Computed values

According to LAK, rhombohedral HfTa2MoC4 (space group R3m, #160) has a density of states within about 0.2 eV of the Fermi level of 0.312 states/eV per atom.
According to DFT (LDA), tetragonal Ni2O2Se (space group I41md, #109) (at 4.5 GPa) has a density of states within about 0.2 eV of the Fermi level of 0.864 states/eV per atom, a spin polarisation near the Fermi level of 21.91 % and a largest spin moment on one atom of 0.685 μB.
According to r²SCAN+rVV10, rhombohedral HfMoC2 (space group R-3m, #166) has a density of states within about 0.2 eV of the Fermi level of 0.291 states/eV per atom and a mean Fermi velocity of 5.478 10⁵ m/s.
At the DFT-PBE level, monoclinic HgZnGaP2 (space group P2/m, #10) shows a density of states within about 0.2 eV of the Fermi level of 0.351 states/eV per atom.
According to rev-vdW-DF2, GeSn2C2 (space group Imm2) (remark: doubtful: the average over energy may be far from the value at the Fermi level itself, and can even change the other way) has a density of states within about 0.2 eV of the Fermi level of 0.305 states/eV per atom.
According to DFT-PBEsol, PbVO3 (space group P4mm) has a density of states within about 0.2 eV of the Fermi level of 0.406 states/eV per atom, a spin polarisation near the Fermi level of 99.96 % and a largest spin moment on one atom of 0.961 μB.
According to DFT-PBE, rhombohedral Bi2RuFeO6 (space group R3, #146) (remark: doubtful: the average over energy may be far from the value at the Fermi level itself, and can even change the other way) has a density of states within about 0.2 eV of the Fermi level of 0.629 states/eV per atom.
At the DFT-r2SCAN level, orthorhombic Ag5CuSn2 (space group Pmm2, #25) (+3% uniaxial strain along [100]) shows a density of states within about 0.2 eV of the Fermi level of 0.272 states/eV per atom and a uniaxial stress, positive in tension of 1.862 GPa.
At the DFT-PBE level, TiZr2TaSi4 (space group Pmm2) shows a density of states within about 0.2 eV of the Fermi level of 0.570 states/eV per atom.
At the DFT-PBEsol level, monoclinic ordered Zr0.25Ti0.75Si0.75Ge0.25 (space group Pm, #6) shows a density of states within about 0.2 eV of the Fermi level of 0.298 states/eV per atom.
At the DFT (LDA) level, HfZrC2 (space group P4/mmm) (-4.5% uniaxial strain along [100], other dimensions held) shows a density of states within about 0.2 eV of the Fermi level of 0.137 states/eV per atom, an energy relative to the unstrained cell of 42.47 meV/atom and a uniaxial stress, positive in tension of -25.45 GPa.
According to DFT (LDA), trigonal Mo2Si3C5 (space group P3m1, #156) has a density of states within about 0.2 eV of the Fermi level of 0.339 states/eV per atom.
According to DFT-PBEsol, fluorite-type SnO2 (space group Fm-3m, #225) has a density of states within about 0.2 eV of the Fermi level of 0.029 states/eV per atom.
At the DFT (LDA) level, Pt6GeSi2 (space group P-6) (+2% uniaxial strain along [0001]) shows a density of states within about 0.2 eV of the Fermi level of 0.220 states/eV per atom.
At the DFT (LDA) level, tetragonal Fe2Co3Ag3 (space group P4mm, #99) shows a density of states within about 0.2 eV of the Fermi level of 0.789 states/eV per atom, a spin polarisation near the Fermi level of -55.82 % and a largest spin moment on one atom of 2.786 μB.
At the DFT-PBEsol level, InBNAs (space group P3m1) (at 1 GPa) shows a density of states within about 0.2 eV of the Fermi level of 0.383 states/eV per atom.
According to DFT-r2SCAN, LiCu2 (space group P-3m1) has a density of states within about 0.2 eV of the Fermi level of 0.276 states/eV per atom and a mean Fermi velocity of 9.883 10⁵ m/s.
At the PBE+D3(BJ) level, β-TiBr3 (space group P63/mcm) (+3.6% biaxial strain in the (0001) plane, other dimensions held) (remark: doubtful) shows a density of states within about 0.2 eV of the Fermi level of 0.655 states/eV per atom and a spin polarisation near the Fermi level of 66.40 %.
At the DFT-PBEsol level, orthorhombic In2BSb3 (space group Imm2, #44) (-2.4% uniaxial strain along [001]) shows a density of states within about 0.2 eV of the Fermi level of 0.086 states/eV per atom, an energy relative to the unstrained cell of 2.950 meV/atom and a uniaxial stress, positive in tension of -1.363 GPa.
At the PBEsol+D3(BJ) level, Cd3In (space group Immm) (+1.6% uniaxial strain along [100]) shows a density of states within about 0.2 eV of the Fermi level of 0.307 states/eV per atom and a uniaxial stress, positive in tension of 1.753 GPa.
At the DFT-PBEsol level, monoclinic ordered W0.375Mo0.625 (space group C2/m, #12) (+4.5% shear strain between [001] and [010]) shows a density of states within about 0.2 eV of the Fermi level of 0.537 states/eV per atom, an energy relative to the unstrained cell of 14.99 meV/atom and a shear stress of 6.867 GPa.
At the DFT-PBEsol level, tetragonal Cr2Ir3Cu3 (space group P-4m2, #115) (at 15 GPa) shows a density of states within about 0.2 eV of the Fermi level of 0.646 states/eV per atom, a spin polarisation near the Fermi level of 61.08 % and a largest spin moment on one atom of 2.264 μB.
According to DFT-PBEsol, In2NiSn (space group Fm-3m) has a density of states within about 0.2 eV of the Fermi level of 0.580 states/eV per atom and a mean Fermi velocity of 5.725 10⁵ m/s.
According to DFT (LDA), orthorhombic Nb4CN3 (space group Pmm2, #25) (at 12 GPa) has a density of states within about 0.2 eV of the Fermi level of 0.369 states/eV per atom.